Calculated properties

Hexanethiol adsorbed on methylated amorphous SiO2 (a model of SiOCH), with 2.8 Si-CH3 and 1.4 OH per nm² (1.45 nm² cell) was studied in transition-state theory on HSE06-D3(BJ)//r2SCAN+rVV10 (remark: not checked against measurements; one patch of a glass that a learned potential made; the slab may have a lower form), where its Arrhenius E_des for intact molecular desorption at 250 °C equals 0.87 eV, its decadic logarithm of the molecular desorption rate constant in s⁻¹ at 150 °C equals 7.3, its decadic logarithm of the molecular desorption rate constant in s⁻¹ at 250 °C equals 9.3, its decadic logarithm of the molecular desorption rate constant in s⁻¹ at 350 °C equals 10.6 and its decadic logarithm of the molecular desorption rate constant in s⁻¹ at 450 °C equals 11.6.

(1,3-cyclohexadiene)(p-cymene)ruthenium adsorbed on a full inhibitor layer of aniline (bound by aniline → C6H6N* + ½ H2; 1.9 per nm²), less one molecule per cell, on bare Ru(0001) (1.57 nm² cell) was studied in transition-state theory on r2SCAN+rVV10 (remark: not checked against measurements; crowded by its periodic images; with estimated vibrations), where its Arrhenius E_des for intact molecular desorption at 250 °C equals 2.92 eV, its log10 of the desorption prefactor of the molecularly adsorbed species in s⁻¹ at 250 °C equals 19.7, its decadic logarithm of the molecular desorption rate constant in s⁻¹ at 150 °C equals -15.1, its decadic logarithm of the molecular desorption rate constant in s⁻¹ at 250 °C equals -8.4 and its decadic logarithm of the molecular desorption rate constant in s⁻¹ at 350 °C equals -3.9.

HfCl4 adsorbed on a full inhibitor layer of (dimethylamino)dimethyl(octyl)silane (bound by SiMe2(nOct)(NMe2) → SiC11H26N* + CH3*; 1.3 per nm²) on bare tungsten(110) (lateral cell area: 1.48 nm²) was studied in transition-state theory on r2SCAN+rVV10 (remark: not checked against measurements; it binds more strongly between the inhibitors; rates may be too high at low temperature; with estimated vibrations), where its Arrhenius E_des for intact molecular desorption at 250 °C equals 0.42 eV, its log10 of the desorption prefactor of the molecularly adsorbed species in s⁻¹ at 250 °C equals 16.5, its decadic logarithm of the molecular desorption rate constant in s⁻¹ at 150 °C equals 11.4, its decadic logarithm of the molecular desorption rate constant in s⁻¹ at 250 °C equals 12.4 and its decadic logarithm of the molecular desorption rate constant in s⁻¹ at 350 °C equals 13.0.

Within transition-state theory on optB88-vdW//r2SCAN+rVV10, (1,3-cyclohexadiene)(p-cymene)ruthenium adsorbed on a-Si3N4 slab terminated by NH2 (4.3 nm⁻²) and NH (4.3 nm⁻²) (lateral cell area: 1.16 nm²) (remark: not checked against measurements; one patch of a glass that a learned potential made; the slab has a lower form) is found to have an Arrhenius E_des for intact molecular desorption at 250 °C of 1.09 eV, a decadic logarithm of the molecular desorption rate constant in s⁻¹ at 150 °C of 5.3, a decadic logarithm of the molecular desorption rate constant in s⁻¹ at 250 °C of 7.8, a decadic logarithm of the molecular desorption rate constant in s⁻¹ at 350 °C of 9.5 and a decadic logarithm of the molecular desorption rate constant in s⁻¹ at 450 °C of 10.7.

Bis(dimethylamino)dimethylsilane adsorbed on amorphous HfO2 with 6.7 OH per nm² (1.19 nm² cell) was studied in transition-state theory on optB88-vdW//r2SCAN+rVV10 (remark: not checked against measurements; one patch of a glass that a learned potential made), where its Arrhenius E_des for intact molecular desorption at 250 °C equals 1.13 eV, its decadic logarithm of the molecular desorption rate constant in s⁻¹ at 150 °C equals 6.4, its decadic logarithm of the molecular desorption rate constant in s⁻¹ at 250 °C equals 9.0, its decadic logarithm of the molecular desorption rate constant in s⁻¹ at 350 °C equals 10.7 and its decadic logarithm of the molecular desorption rate constant in s⁻¹ at 450 °C equals 11.9.